DFT results

1. hexagonal Hf4GaN2 [P63/mmc, No. 194]: r2SCAN shear modulus μ 111.2 GPa, elastic modulus (E) 277 GPa
2. half-Heusler ScPdBi (331) [F-43m, No. 216]: r2SCAN (remark: may be polar) E_surf 1.27 J m⁻²